AlCu<sub>2</sub>InO<sub>4</sub> (Pmma), neutral vacant O site (next to 2 Al, 1 Cu and 1 In), 32-atom cell by r²SCAN+D4 → computed maximum gap around the Fermi energy 1.624 eV, computed HOMO-LUMO energy gap ΔE<sub>HL</sub> 1.624 eV
MgSnFeF6 (C2), neutral F vacancy (site 1 of 3), 27-atom cell, from the pure elements by PBEsol → energy of formation 4.8 eV
As<sub>3</sub>Ba<sub>2</sub>La<sub>4</sub>N<sub>2</sub>(101) slab (I4/mmm), 14.3 Å film by r²SCAN+SOC (remark: doubtful: it includes the strain energy of another functional's geometry) → surface energy per unit area 0.7 J/m2
LaRhGa4Ge2 (P4/mmm) by r2SCAN → single-crystal elastic constant C11 127.7 GPa, single-crystal elastic constant C12 76.84 GPa, single-crystal elastic constant C13 74.43 GPa, single-crystal elastic constant C33 134.0 GPa, single-crystal elastic constant C44 36.69 GPa
La<sub>5</sub>Si<sub>2</sub>Te (Fmmm), neutral Te on the Si site (site 1 of 2), 32-atom cell by PBEsol → D(E) averaged from about 0.4 eV below to about 0.4 eV above E<sub>F</sub> 1.174 states/eV per atom
C<sub>5</sub>Ge<sub>3</sub>Si<sub>4</sub>Sn<sub>4</sub> (P1), neutral Si on the C site (site 3 of 5), 32-atom cell, from the pure elements by HSE06 (remark: doubtful: it includes the strain energy of another functional's geometry) → energy of formation -0.8 eV
As<sub>2</sub>Cu<sub>3</sub>K<sub>2</sub>Rb (R-3m), Ge dopant on an As site, 1 in 8 by r2SCAN → net spin magnetization integrated over the cell 1 μB, max. atomic spin moment m<sub>s</sub> 0.168 μB
O<sub>8</sub>SiTi<sub>3</sub> (P2/m), Pd dopant on a Si site, 1 in 4 by r²SCAN+D3(BJ)-ATM → substitution energy 6.7 eV
NpOSe (P4/nmm) by r2SCAN → total magnetic moment per atom 1.0 μB/atom
AsTe<sub>2</sub>, (0001)-oriented slab, about 11 Å thick by LDA → computed band gap 0.0 eV
InSnGaTe3 (Fmm2) by r2SCAN (remark: doubtful: the k-mesh, or the interpolation on it, may be too coarse) → length of lattice vector a 6.175 Å, b-axis lattice constant 6.155 Å
AsIn<sub>3</sub>NSb (Cm), neutral vacant In site (site 1 of 3), 36-atom cell by r2SCAN (remark: doubtful: the result may have an error that comes from the set-up or the analysis) → mean radial shift ⟨Δr⟩ of the defect's first neighbours (negative if inward) -0.140 Å
AgPd<sub>3</sub>(0001) slab (P6<sub>3</sub>/mmc), 9.1 Å film by vdW-DF-cx (remark: doubtful: it includes the strain energy of another functional's geometry) → surface energy per unit area 1.7 J/m2
Al<sub>3</sub>B<sub>2</sub>Ru<sub>4</sub> (P4/mmm), neutral vacant Al site (next to 2 Al, 4 B and 8 Ru), 36-atom cell by r²SCAN+SOC → D(E) averaged from about 0.4 eV below to about 0.4 eV above E<sub>F</sub> 0.398 states/eV per atom
Co2PdNi (I-4m2), (100) surface, 7.3 Å film by PBEsol → total magnetic moment per atom 1.2 μB/atom
NbP<sub>6</sub>Ta<sub>4</sub>W (Imm2), neutral Nb on the Ta site (site 2 of 4), 36-atom cell, from the pure elements by PET-OMat-S (machine-learned potential) → energy of formation -0.2 eV
Ba<sub>2</sub>CaO<sub>6</sub>Ta (C2/m) by HSE06 → D(E) averaged from about 0.4 eV below to about 0.4 eV above E<sub>F</sub> 0.659 states/eV per atom
AsF<sub>2</sub>OSbSr<sub>2</sub>Ti<sub>2</sub>(100) slab (I4mm), 4.0 Å film by SevenNet-0 (machine-learned potential) → surface energy per unit area 0.7 J/m2
Ga<sub>2</sub>InSe<sub>2</sub>Te (Cm) by HSE06+D3(BJ) → computed minimum direct band gap 1.257 eV, hole effective mass m<sub>h</sub>* harmonically averaged over directions 0.281 m₀
CrCsF<sub>6</sub>Mn (P312), neutral Li at an interstitial site, 27-atom cell by r2SCAN → net spin magnetization integrated over the cell 25 μB, max. atomic spin moment m<sub>s</sub> 4.606 μB
K4Ta3BiO12 (Im-3m) by HSE06 → computed band gap 2.2 eV
Hf5Mn4Ga (P4/mmm), (110) surface, 4.5 Å film by r2SCAN → average nearest-neighbour interatomic distance 2.669 Å, film thickness t from the outermost nuclear positions 2.914 Å, separation of the closest pair of atoms 2.643 Å
Ba<sub>2</sub>CaIn<sub>2</sub>Sb<sub>4</sub>(010) slab (C2/m), 5.1 Å film by HSEsol+SOC (remark: doubtful: this k-mesh is coarse for a metal) → ionization potential (IP) 3.6 eV
GeMgYb(100) slab (Pnma), 14.4 Å film by PBEsol → D(E) averaged from about 0.2 eV below to about 0.2 eV above E<sub>F</sub> 3.036 states/eV per atom